Computed values

1. bare (110) facet of In$_{0.5}$Ga$_{0.5}$As, etch step *AsH2 + *AsH → *As + AsH3(g) (AsH3 forming from AsH2 and a neighbouring AsH; once the site has reacted with 3 HF), 1.46 nm² surface cell: rev-vdW-DF2//r2SCAN+rVV10 (remark: not checked against measurements; the alloy is an ordered stand-in; the initial surface may have a lower form) ΔE to the separated products 1.20 eV, reaction energy with the adsorbed products as the final state 0.58 eV
2. wet-etch step in which aqueous HF and H$_3$O⁺ together break the Ge-O bond of the SiGe oxide model GeF$_3$-OSiH$_3$, 3 extra explicit H2O, [preassociated etchant] = 1 M, associative alternative to the lowest-energy path found: r2SCAN-D4/SMD//B3LYP-D4 (remark: this method missed its lab check; rough, as a constrained structure stands in for a saddle; the vibrations don't confirm a saddle) ΔG‡(25 °C, largest rise from reactants or any earlier minimum) 40.0 kJ/mol
3. hexagonal La$_2$O$_3$ (space group No. 164), O-site vacancy, O site with 6 La ligands, mean bond length 2.73 Å, net spin moment 1 μB when the charge is +1 and 0 μB when it is 0: HISS (remark: such values missed their lab check) photon energy of vertical emission on electron capture at charge +1, if radiative 0.52 eV, optical ionization energy (vertical) for electron detrapping from charge 0 1.88 eV
4. α-quartz O$_2$Si, C dopant on an O site, charge -2, atom: O with 1 Si at 1.54 Å, 1.9 Å from the defect: r2SCAN ΔSCF (remark: such values missed their lab check) O 1s binding energy shift with respect to the pristine bulk -5.70 eV, initial-state contribution to the O 1s core-level shift relative to the perfect crystal -5.12 eV, core-hole screening component of the oxygen 1s XPS chemical shift vs. the defect-free crystal -0.58 eV
5. amorphous indium gallium zinc oxide with an atomic ratio of In:Ga:Zn = 4:1:1, O atom (bonded to 2 In and 2 Ga at 1.93 to 2.18 Å), undefected host, quenched structure no. 3: r2SCAN with semicore states (remark: such values missed their lab check; a learned potential made the glass) ¹⁷O C_Q -3.39 MHz
6. reaction cyclo[CH2CH2CHCHCH]* → CpH* + H* on Mo/N-terminated β-Mo2N(001): optB88-vdW//rev-vdW-DF2 (remark: not checked against measurements) ΔE$_{rxn}$ (species adsorbed separately) -0.31 eV
7. K atom dissolved interstitially in amorphous TiO$_2$, in charge state +1, mean value across supercells: HSE06 on r2SCAN geometries (remark: not checked against measurements; a learned potential made the glass; a lower path may be missing) activation barrier for moving 10 Å from the ground-state site 3.37 eV
8. amorphous-phase CuAl, formed by rapid cooling of the melt: r2SCAN on PBEsol geometries (remark: a learned potential made the glass) density of states at the Fermi energy N(E$_F$) 0.26 states/(eV atom), energy above the C2/m crystal 0.128 eV/atom
9. Pt (space group No. 225), copper as a solute on the (111) face, stepped (332) slab, no reconstruction, step type: B (close-packed, triangular microfacet), terrace width: 12.8 Å, coverage: 1 Cu per 8.3 Å of step, adatom site: terrace hcp: GGA-PBEsol (remark: not checked against measurements; on a coarse k-mesh) energy above the most favorable adatom position on the terrace 0.04 eV
10. a-SiC:H with 42 at.% H (modeled as Si$_{40}$C$_{44}$H$_{60}$), one HCl molecule, lowest-energy interstitial site of one cell, centre 2.44 Å from the nearest pristine host atom, shortest nonbonded contact H···H 1.39 Å: r2SCAN on r2SCAN+rVV10 geometries (remark: not checked against measurements; the glass is a bond-switching model; for the intact gas, which may also react with the glass) binding energy of the dissolved species in the host (free gas as zero, negative if bound) -0.03 eV
11. electron-induced ion-pair dissociation of gaseous Co(CO)(NO)(PH$_3$) into PH$_3$⁺ and Co(CO)(NO)⁻: PBE0-D3(BJ)//ωB97X-D3(BJ) (remark: not checked against measurements) 0 K thermochemical limit for the reaction 9.38 eV
12. 2,4-pentanedione (enol tautomer) on bare Mo(110), intact molecule, surface coverage 0.89 nm^-2: rev-vdW-DF2 (remark: the same calculation in r2SCAN+rVV10 missed its lab check) adsorbate binding energy E$_b$ (more negative = stronger binding) -2.56 eV
13. amorphous Al$_2$O$_3$ surface with an OH density of 7.2 nm⁻², methanethiol adsorbed, 1.11 nm² supercell: HSE06-D3(BJ)//r2SCAN+rVV10 (remark: not checked against measurements; one patch of a glass that a learned potential made; the slab has a lower form) non-dissociative adsorption energy (negative if bound) -0.83 eV
14. amorphous indium gallium zinc oxide with an atomic ratio of In:Ga:Zn = 3:1:1, Zn atom (neighbours O at 1.98, 2.00, 2.02, 2.08 and 2.11 Å; nearest metal Ga at 2.79 Å), undefected host, quenched structure no. 2: r2SCAN ΔSCF (remark: not checked against measurements; a learned potential made the glass) Zn 2p core-level binding energy shift relative to the Zn average in the defect-free film -0.18 eV
15. Al(CH$_3$CH(CH$_2$)CH$_3$)Cl* → Al(CH$_3$CH(CH$_2$)CH$_3$)* + Cl* on Al-terminated Al$_3$Ta(110): r2SCAN+rVV10//rev-vdW-DF2 (remark: this method puts whole depositions too far uphill) ΔE$_{rxn}$ (species adsorbed separately) 0.50 eV
16. amorphous Ta$_2$O$_5$ surface with an OH density of 4.7 nm⁻², reaction [C4H9S]* + MoO2Cl2 → Cl* + [C4H9S]MoO2Cl at a full inhibitor layer of butanethiol (bound by BuSH + OH* → C4H9S* + H2O; 3.1 per nm²), less one molecule per cell,, supercell area 1.27 nm², p$_{gas}$ = 10 Pa: transition-state theory on r2SCAN+rVV10 (remark: not checked against measurements; one patch of a glass that a learned potential made; the slab has a lower form; with estimated vibrations) Arrhenius activation energy of the reaction from the adsorbed state at 400 °C 0.54 eV, log10 of the prefactor of the reaction from the adsorbed state in s⁻¹ at 400 °C 12.9, log10 of the rate constant from the adsorbed state in s⁻¹ at 400 °C 8.8, log10 of the rate constant of the reverse reaction in s⁻¹ at 400 °C 8.8, −k$_B$ d ln k$_{des}$/d(1/T) of the gaseous product at 400 °C 1.04 eV, log₁₀ of the Arrhenius prefactor for desorption of the gaseous reaction product, in s⁻¹, at 400 °C 19.5
17. cassiterite (O$_2$Sn), Ru dopant on a Sn site: HSE (remark: less sure for a partly filled d or f shell; the host's gap may be too narrow) charge-state transition level (+1/0) referenced to the VBM 1.34 eV, charge-state transition level (+1/0) under the CBM 1.52 eV
18. the aqueous oxidation of the Si-Si bond of Si(OH)-Si under the dimer of a nine-atom cage cut from Si(100) and capped with H (a cluster model of silicon) by HO2⁻, 3 further explicit waters, etchant at 1 mol/L, multistep oxidation: LC-ωPBE-D3(BJ)/SMD//B3LYP-D4 (remark: this method missed its lab check) ΔG‡(25 °C, largest rise from reactants or any earlier minimum) 58.1 kJ/mol, log₁₀(k$_{TST}$/s⁻¹) per bond (25 °C, [etchant] = 1 M) 2.6
19. gas-phase dissociative ionization e⁻ + SiCpMe2 → SiMe2⁺ + Cp + 2 e⁻: ωB97M-V//ωB97X-D3(BJ) (remark: not checked against measurements) 0 K thermochemical limit for the reaction 9.60 eV
20. the reaction BBB* → B2* + B* on Al/Sc-terminated Al3Sc(111): harmonic transition-state theory on RPBE//rev-vdW-DF2 (remark: the surface itself rearranges; an adsorbed atom has sunk below the surface) common logarithm of the rate constant of the back reaction in s⁻¹ per site, at 300 °C and unit coverages -1.8
21. gaseous Al(MeCp), name: (methylcyclopentadienyl)aluminium: binary-encounter-Bethe (BEB) theory on Hartree-Fock orbitals with an ωB97M-V threshold (remark: not checked against measurements) total electron ionization cross section at 8 eV 0.0458 Å², total electron ionization cross section at 10 eV 1.17 Å², total electron ionization cross section at 12 eV 2.63 Å², total electron ionization cross section at 15 eV 4.46 Å², total electron ionization cross section at 20 eV 7.93 Å², total electron ionization cross section at 30 eV 12.7 Å²
22. ferroelectric t-BaTiO$_3$(001) (P4mm) between (001)-oriented gold plates with no voltage across them, 16 cation planes thick, ending in TiO2 below and BaO above, fcc Au strained to fit the film, abrupt single-domain model, polarized toward the top interface, reached by spontaneous reversal from the opposite polarity, planes counted from the interface that the polarization points away from: r2SCAN+rVV10 (remark: not checked against measurements) layer-resolved out-of-plane cation–anion polar shift (cation layer 13) 0.14 Å, layer-resolved out-of-plane cation–anion polar shift (cation layer 14) 0.14 Å, layer-resolved out-of-plane cation–anion polar shift (cation layer 15) 0.13 Å, layer-resolved out-of-plane cation–anion polar shift (cation layer 16) 0.17 Å
23. gas-phase reaction PCl5 → PCl4 + Cl: CCSD(T)//PBE0-D3(BJ) bond dissociation enthalpy at 298 K 230.7 kJ/mol
24. perovskite-phase BaTiO$_3$, pseudomorphic (001) layer, in-plane strain ε$_{xx}$ = ε$_{yy}$ = 0%, R3m, pseudocubic axes b ≥ a, one domain, constant-strain conditions at 0 K: r2SCAN+rVV10 with PBEsol's Born charges and ε∞ (remark: this method missed its lab check; the cell is polar, so this may be a frozen ferroelectric's response; r2SCAN+rVV10 missed a lab check of how strain shifts anatase's soft mode) field-induced polarization perpendicular to the film at 1 MV/cm, for the softer field polarity 5.39 μC/cm², energy-storage density W at 1 MV/cm normal to the film in the softer sense 2.96 J/cm³
25. gas-phase reaction Si(OMe)3(OEt) → SiH(OMe)3 + MeCHO: transition-state theory on CCSD(T)//PBE0-D3(BJ) (remark: not checked against measurements) log10 k$_{uni}$ (s⁻¹) in the high-pressure limit at 200 °C -22.0, log10 k$_{uni}$ (s⁻¹) in the high-pressure limit at 300 °C -15.8, log10 k$_{uni}$ (s⁻¹) in the high-pressure limit at 400 °C -11.5
26. gaseous ZrMe⁻, anion of: methylzirconium: ωB97M-V//ωB97X-D3(BJ) ground-state 2S + 1 value 3
27. the reaction SiFI2* → SiFI* + I* on Si-terminated tetragonal WSi2(112): RPBE//rev-vdW-DF2 (remark: the surface itself rearranges) transition-state energy relative to the adsorbed reactant 0.03 eV
28. Al$_3$O$_3$N in the amorphous state, reaction Al-N + H2O → Al-OH + H-N of one molecule with one Al-N bond, at one bond of length 1.87 Å chosen for a low saddle-point energy, nearest neighbours 3 O and 1 N for the attacked Al and 4 Al for the leaving N (at 87°, 116° and 129° relative to the bond): PBE0-D3(BJ) on r2SCAN+rVV10 geometries (remark: barely checked against measurements; a learned potential made the glass; other bonds change too; probably about 0.2 eV too low, to judge by coupled cluster on molecules; the search is unsure in glasses with a metal; includes the molecule's move from another atom, where it may react more easily; the attacked bond doesn't fully break) E$_a$ (from the molecule's lowest state next to the bond) 0.49 eV
29. gas-phase dissociation Mo(CO)4(PMe3) → Mo(CO)3(PMe3) + CO: ωB97M-V//ωB97X-D3(BJ) (remark: not checked against measurements) bond dissociation energy at 0 K 1.56 eV
30. YF$_3$(010), 1.66 nm² surface cell: HSE06-D3(BJ)//r2SCAN+rVV10 energy of the slab's highest occupied electronic state, with the vacuum level at zero -10.58 eV, absolute conduction band edge energy of the slab (vacuum scale) -1.39 eV
31. Si-I, B–Sb complex (B$_\text{Si}$–Sb$_\text{Si}$), charge 0, C3v symmetry, local vibrational mode: the highest of 2, 2-fold degenerate: HSE06 at r2SCAN's lattice ω$_{harm}$ (64-site cell, 1 k-point) 655 1/cm
32. near-interface V_O, SiO$_2$ on Si-strained Si$_{0.75}$Ge$_{0.25}$(001), 0.1 Å into the amorphous SiO2 from interface 1, total charge 0, reaction: Si-Si + HF → Si-F + H-Si: r²SCAN (remark: one path at one site in one model; not checked against measurements) E$_{IS}$ − E(site⁰) − E(HF, gas) -0.13 eV, saddle-point energy relative to the neutral site and HF at infinite separation 1.47 eV, FS energy referenced to the separated reactants, neutral site and gas-phase HF -1.43 eV